Task: estimate the TASK result for an O vacancy with added F near the interface of monoclinic HfO2(001) on amorphous SiO2 (distance to interface 1 = 1.5 Å, in m-HfO2) (remark: one site in one model; a metastable level in HSE06; the same calculation in HSE06 missed its lab check).
Answer: transition level above valence band of monoclinic HfO2 (+1/0) 4.85 eV and transition level above valence band of monoclinic HfO2 (0/-1) 4.52 eV